{"formula": "Al20Mg2Sc", "sg": "Amm2, #38", "case": "NM calculation", "xc": "DFT (r2SCAN)", "formation energy [eV per atom]": -0.06}
{"formula": "Cs2SbF5", "sg": "Cmcm", "xc": "DFT (r2SCAN)", "formation energy [eV per atom]": -2.84}
{"formula": "RuMgSi", "sg": "P4/nmm, #129", "xc": "DFT (r2SCAN)", "formation energy [eV per atom]": -0.51}
{"formula": "Pt2K", "sg": "P6/mmm, #191", "xc": "DFT (PBE)", "formation energy [eV per atom]": 0.10}
{"formula": "aluminum oxide bromide (AlOBr)", "sg": "Pmmn, #59", "xc": "r²SCAN+D4", "formation energy [eV per atom]": -2.37}
{"formula": "Ir2AcP", "sg": "Cmcm, #63", "xc": "DFT (r2SCAN)", "formation energy [eV per atom]": -0.95}
{"formula": "AlMgLaS4", "sg": "Ama2, #40", "xc": "DFT (r2SCAN)", "formation energy [eV per atom]": -1.84}
{"formula": "InKO2", "sg": "R-3m, #166", "xc": "DFT (r2SCAN)", "formation energy [eV per atom]": -1.82}
{"formula": "cubic antiperovskite rubidium auride oxide", "xc": "r²SCAN+rVV10", "formation energy [eV per atom]": -0.74}
{"formula": "zirconium(I) bromide (ZrBr)", "sg": "R-3m, #166", "xc": "optB86b-vdW", "formation energy [eV per atom]": -1.05}
{"formula": "rhombohedral lanthanum nickel manganese oxide", "sg": "R-3, #148", "xc": "r²SCAN+U", "formation energy [eV per atom]": -2.84}
{"formula": "Mg5ZnO6", "sg": "P-3m1", "xc": "DFT (r2SCAN)", "formation energy [eV per atom]": -2.73}
{"formula": "SnHgF6", "sg": "R-3, #148", "xc": "r²SCAN+rVV10", "formation energy [eV per atom]": -2.33}
{"formula": "Ir2HfMgSb2", "sg": "P-4m2, #115", "xc": "DFT (r2SCAN)", "formation energy [eV per atom]": -0.72}
{"formula": "PbLiP3O9", "sg": "P-1, #2", "xc": "hybrid DFT (HSE06)", "formation energy [eV per atom]": -2.20}
{"formula": "Ru5Nb2TiGe2", "sg": "R-3m, #166", "xc": "DFT (r2SCAN)", "formation energy [eV per atom]": -0.48}